Calculated properties

* RuIn3 (P42/mnm), +2.4% biaxial strain in the (110) plane: GGA-PBEsol (remark: doubtful: the gap is so narrow that the bands may be crossed or inverted) computed smallest direct gap 0.357 eV